First-principles data

## Ga₃P₂As (P3m1)
rSCAN results
hole mass (harmonic mean over directions): 0.189 m_e

## Li₂TaNbO₆ (R-3)
PBE results
hole mass (harmonic mean over directions): 1.716 m_e

## tetragonal perovskite strontium stannate, +1.5% uniaxial strain parallel to [001]
PBEsol results
remark: doubtful
hole mass (harmonic mean over directions): 2.140 m_e

## GaAlO₃ (R3m), +1.6% equibiaxial strain in (11-20)
PBEsol results
hole mass (harmonic mean over directions): 0.781 m_e
energy relative to the unstrained cell: 4.899 meV/atom
mean in-plane stress, positive in tension: 5.363 GPa

## La₂TaNbO₈ (C2)
r²SCAN results
remark: doubtful
hole mass (harmonic mean over directions): 1.949 m_e

## ordered Ge₂.₅Si₀.₅N₄ (I-4), (001) biaxial strain, ε∥ = +2.4%, ε⊥ = 0
PBEsol results
remark: doubtful
hole mass (harmonic mean over directions): 1.477 m_e

## InAl5N6 (Cm), -1.5% uniaxial strain along [100]
PBEsol results
remark: doubtful
hole mass (harmonic mean over directions): 0.923 m_e

## ordered Cs₀.₅Na₀.₅Cl (Cmcm)
PBEsol results
hole mass (harmonic mean over directions): 1.395 m_e

## Pb2ZnF6 (I4/mmm), at 2.5 GPa
r²SCAN+rVV10 results
hole mass (harmonic mean over directions): 1.156 m_e

## CSi5N8 (I-4)
GFN1-xTB (tight binding) results
hole mass (harmonic mean over directions): 2.343 m_e

## Ca₂ZrTiO₆ (Pmm2)
PBE results
remark: doubtful
hole mass (harmonic mean over directions): 1.755 m_e

## GeF₂ (germanium difluoride) (Pnma), -0.75% equibiaxial strain in (001)
PBE+D3(BJ) results
remark: doubtful
hole mass (harmonic mean over directions): 6.980 m_e

## MgSiO₃ (magnesium metasilicate) (Cm)
r²SCAN results
remark: doubtful
hole mass (harmonic mean over directions): 1.637 m_e

## SnSi₅C₆ (P31m)
PBEsol results
hole mass (harmonic mean over directions): 0.667 m_e
shear modulus (Hill average): 161.8 GPa
Young's modulus (Hill average): 384.6 GPa
elastic constant C11: 447.9 GPa
elastic constant C12: 107.3 GPa

## MgCdSnGeO6 (R3), +2% uniaxial strain along [1-100], other dimensions held
r²SCAN results
hole mass (harmonic mean over directions): 1.979 m_e

## ordered Hf₀.₇₅Zr₀.₂₅O₂ (P-4m2), keeping the Hf₃TiO₈ lattice
r²SCAN results
remark: doubtful
hole mass (harmonic mean over directions): 1.192 m_e

## HfZrO4 (P21/m), -0.5% biaxial strain in the (010) plane
PBE results
remark: doubtful: the differences between the cells may be largely numerical noise or rounding
hole mass (harmonic mean over directions): 1.253 m_e

## cubic CsSnBr3 (Pm-3m), -1% biaxial strain in the (110) plane
GLLB-SC results
hole mass (harmonic mean over directions): 0.078 m_e

## Sc₂Ge₂Te₅ (P-3m1), 2 GPa
rev-vdW-DF2 results
hole mass (harmonic mean over directions): 0.499 m_e

## Cs₄ZrSnI₁₂ (R-3m)
rev-vdW-DF2 results
hole mass (harmonic mean over directions): 0.994 m_e

## ordered W₀.₅Mo₀.₅O₃, 2D slab, uniaxial ΔL/L0 = -1% along the in-plane direction orthogonal to a shortest lattice vector
PBEsol results
hole mass (harmonic mean over directions): 1.205 m_e

## AlGaB₂N₄ (Amm2)
LDA results
hole mass (harmonic mean over directions): 0.627 m_e

## La2O3 (Pbcn)
PBE results
remark: doubtful
hole mass (harmonic mean over directions): 1.868 m_e

## HfSnO₄ (P2/c), -1.2% equibiaxial strain in (010)
PBE results
remark: doubtful
hole mass (harmonic mean over directions): 3.687 m_e